Simulation summary

[PBE0-D3(BJ)//ωB97X-D3(BJ)] gas-phase negative ion formation via e⁻ + SiH2(NSi2H6) → SiH(NSi2H6) + H⁻ (remark: not checked against measurements): 0 K thermochemical threshold energy = 1.81 eV